MACE-MPA-0 (machine-learned potential) gives Ca2LaIrO6 (space group R-3) a polycrystalline shear modulus in the Voigt-Reuss-Hill approximation of 46.45 GPa, an isotropic Young's modulus in the Voigt–Reuss–Hill (VRH) scheme of 123.3 GPa, a C11 of 201.7 GPa, a C12 of 99.25 GPa, a C13 of 79.01 GPa and a C33 of 162.1 GPa.
PET-OMat-S (machine-learned potential) predicts that Fe3CoPt3 (space group Cm) has a polycrystalline shear modulus in the Voigt-Reuss-Hill approximation of 60.79 GPa, an isotropic Young's modulus in the Voigt–Reuss–Hill (VRH) scheme of 160.9 GPa, a ν (Hill average) of 0.324, a v_L (polycrystal) of 4.051 km s⁻¹, a polycrystalline transverse sound velocity of 2.069 km s⁻¹ and a θ_D^el of 289.4 K.